I41/a BaMoO4(001) on Fm-3m LiF(100)
functional: r²SCAN+rVV10 with HSE06 band edges
E_v(BaMoO4) - E_v(LiF): 1.47 eV
E_c(BaMoO4) - E_c(LiF): -4.86 eV

P42/mnm titanium dioxide (100) on top of P42/mnm tin dioxide (101)
functional: r²SCAN+rVV10 with HSE06 band edges
E_v(TiO2) - E_v(SnO2): 0.376 eV
E_c(TiO2) - E_c(SnO2): 0.898 eV